PBEsol + Boltzmann transport with a constant mean free path gives YPdTl in P6̄2m, hexagonal (r2SCAN structure) (remark: not checked against measurements) a three-axis average of the transverse orbital MR at a field-mean free path product of 100 T nm of 3.3 %, a three-axis average of the transverse orbital MR at a field-mean free path product of 1000 T nm of 67 %, an orbital Δρ_∥/ρ_0 averaged over three axes at Bℓ = 100 T·nm of 1.3 % and an orbital Δρ_∥/ρ_0 averaged over three axes at Bℓ = 1000 T·nm of 20 %.

ωB97M-V//ωB97X-D3(BJ) gives gaseous IrMeF2 (name: difluoro(methyl)iridium) an energy change of the cation on relaxation from the neutral geometry of -0.08 eV and a ΔE_relax (anion, neutral geometry → anion geometry) of -0.32 eV.

r²SCAN+rVV10 predicts that the reaction O-H* + Ti(OiPr)4 → O-Ti(OiPr)3* + iPrOH (first ligand exchange) on hydroxylated monoclinic HfO2(-111), with 2.3 terminal OH and 2.3 bridging OH per nm² (1.31 nm² cell) (remark: this method missed its lab check on barriers; includes a rearrangement after desorption) has an overall energy barrier including desorption (largest rise from any state to a later one) of 0.73 eV.

PBEsol gives tin-doped Hf₀.₅Zr₀.₅O₂ in the polar Pca2_1 phase, Sn on 6.25% of cation sites ((001) film at -2% biaxial strain, one quasi-random Hf15Zr15Sn2O64 cell, single domain, axis 1 the long one and 3 along the polarization as counted from fluorite) (remark: not checked against measurements) a C11 of 434 GPa, a C22 of 391 GPa, a C33 of 403 GPa, a C23 of 147 GPa, a C13 of 135 GPa and a C12 of 193 GPa.

HSE06 ΔSCF on r²SCAN geometries predicts that a defect pair of an Al-site vacancy and a H interstitial in wurtzite AlN (charge -2, atom: N with 1 H at 1.04 Å and 3 Al at 1.88 to 1.90 Å, 1.0 Å from the defect) (remark: such values missed their lab check) has a N 1s binding energy shift with respect to the pristine bulk of -0.13 eV.

HSE06-D3(BJ)//r²SCAN+rVV10 predicts that the reaction Y(CH3)2* + F* + Al(CH3)3(g) → Y(CH3)3* + AlF(CH3)2(g) at a top Y atom (originally bonded to 8 F) on YF₃(010) surface (1.66 nm² cell) (remark: not checked against measurements) has a reaction energy of ligand uptake of 1.61 eV.

HSE06 predicts that O migration by the interstitial mechanism in BN in F-43m (path: the lowest for long-range travel, charge 0) (remark: not checked against measurements) has a lowest principal value of the elastic dipole difference, saddle point minus orientation-averaged ground state (positive = expansive) of -18.0 eV, a middle principal value of the elastic dipole difference between the transition state and the orientational average of the ground state, positive for expansion of 8.7 eV and a maximum eigenvalue of the elastic dipole difference P_saddle − ⟨P_gs⟩, with ⟨ ⟩ the average over orientations (positive = expansive) of 18.6 eV.

HSE06 gives an O vacancy with added 2 F near the interface of amorphous Al2O3 on amorphous InGaZnO4 (5.1 Å into the amorphous Al2O3 from interface 1) (remark: one site in one model; not checked against measurements) a binding energy of 2 F relative to free atoms (positive = bound), in charge state 0 before and after of 11.83 eV.

r2SCAN gives a Zn atom (neighbours O at 1.96, 1.96 and 1.99 Å; H at 1.60 Å; nearest metal Ga at 2.91 Å; 1.6 Å from the defect) at an O vacancy holding two H (charge 0; as two H on metals; the missing O was bonded to 3 In and 1 Zn; nearest metals Zn at 1.9 Å, In at 2.2 Å, In at 2.2 Å, In at 2.3 Å and Zn at 3.0 Å) in am-InGaZnO₄ (remark: such values missed their lab check; a learned potential made the glass) a ⁶⁷Zn NMR quadrupolar coupling parameter C_Q of -12.7 MHz and an EFG asymmetry parameter η of 0.62.

ωB97M-V//ωB97X-D3(BJ) predicts that dissociative electron attachment to gas-phase NbFCl₂ yielding F⁻ and NbCl₂ (remark: not checked against measurements) has a thermochemical onset at 0 K of 2.53 eV.

transition-state theory on r²SCAN+rVV10 predicts that the reaction N-H* + Ru(EtCp)2 → N-Ru(EtCp)* + EtCpH (Ru(EtCp)2 = bis(ethylcyclopentadienyl)ruthenium) at a full inhibitor layer of methanesulfonic acid (bound by MeSO3H + NH2* → CH3SO3* + NH3; 3.4 per nm²), less one molecule per cell, on amorphous Si3N4 with 4.3 NH2 and 4.3 NH per nm² (1.16 nm² cell, gas at 10 Pa) (remark: not checked against measurements; its edge-sharing tetrahedra may be unusually reactive; one patch of a glass that a learned potential made; the separated products may be too high; the slab has a lower form; with estimated vibrations) has an Arrhenius activation energy for product desorption into the gas phase at 250 °C of 1.09 eV, a log10 of the attempt frequency for desorption of the volatile product in s⁻¹ at 250 °C of 18.4 and a log10 of the first-order rate constant for desorption of the gaseous product in s⁻¹ at 250 °C of 7.9.

r2SCAN predicts that charge-compensated Gd/Ga co-doped polar orthorhombic ZrO₂ (Pca2_1) with Gd on 3.12% and Ga on 3.12% of cation sites and vacancies on 1.56% of O sites (stress-free, one quasi-random Zr30GdGaO63 cell, single domain, axis 1 the long one and 3 along the polarization as counted from fluorite) (remark: not checked against measurements) has a piezoelectric charge constant d33 of -1.3 pm/V, a piezoelectric charge constant d31 of -2.6 pm/V, a piezoelectric charge constant d32 of -3.0 pm/V, a piezoelectric charge constant d15 of -2.2 pm/V, a piezoelectric charge constant d24 of 11.9 pm/V and a thin-film piezoelectric coefficient d33,f along c, substrate-clamped of -3.05 pm/V.

scalar-relativistic r²SCAN gives the argon–calcium neutral-atom pair in isolation (lowest electronic state found, relative to the separate atoms) (remark: not checked against measurements) a potential energy of interaction with the atoms 1.8 Å apart of 6.139 eV, a potential energy of interaction with the atoms 2 Å apart of 3.009 eV, a potential energy of interaction with the atoms 2.2 Å apart of 1.516 eV, a potential energy of interaction with the atoms 2.4 Å apart of 0.821 eV, a potential energy of interaction with the atoms 2.6 Å apart of 0.495 eV and a potential energy of interaction with the atoms 2.8 Å apart of 0.331 eV.

r2SCAN gives the 10 non-hydroxyl O atoms (those within 4 Å of the defect) at interstitial H (charge -1; as a hydroxyl; nearest metals Zn at 2.4 Å, In at 2.6 Å, In at 2.7 Å, In at 2.7 Å and In at 2.8 Å) in amorphous In-Ga-Zn oxide (In:Ga:Zn = 5:1:3) (remark: not checked against measurements; a learned potential made the glass; it may ionize in a larger cell; metals trap two of the electrons, and in HSE06 such forms are almost never as stable as charge +1; without the cell's charged background, about 0.2 eV higher per unit of positive charge) a mean initial-state ΔE_B(O 1s) relative to the same atoms with no defect of -0.02 eV.

transition-state theory on HSE06-D3(BJ)//r²SCAN+rVV10 predicts that the etch step (*Ge)(*GeH)(*Si)SiH + H2O(g) + H2O(g) → (*Ge)(*GeH)(*Si)Si(OH) + H2(g) + H2O(g) (H2O replacing H, with a second H2O as the proton's relay) on Si₀.₅Ge₀.₅(100) 2×1 with a single H bonded to each dimer atom (at a site where one Si atom starts bonded to H at 1.49, Si at 2.36, Ge at 2.40, Ge at 2.45 Å, 1.22 nm² cell) (remark: r2SCAN+rVV10 missed its lab check on barriers; one random arrangement of the alloy) has a log10 of the first-order rate constant in s⁻¹ for reaction of the adsorbed reactant at 25 °C of -7.9, a log10 of the first-order rate constant in s⁻¹ for reaction of the adsorbed reactant at 250 °C of -0.2 and a log10 of the first-order rate constant in s⁻¹ for reaction of the adsorbed reactant at 600 °C of 3.7.

r²SCAN+rVV10 gives the reaction Ru(EtCp)2 → C14H17Ru* + H* (by C-H scission; Ru(EtCp)2 = bis(ethylcyclopentadienyl)ruthenium) at a full inhibitor layer of 1-hexyne (bound by BuCCH → C6H9* + ½ H2; 6.1 per nm²), less one molecule per cell, on bare Cu(111) slab (1.48 nm² cell) (remark: the inhibitors move aside, over an unknown barrier) a transition-state Bader charge of the reacting Cu atom of 0.19 e, a transition-state Bader charge of the reacting C atom of -0.20 e and a transition-state Bader charge of the reacting H atom of -0.14 e.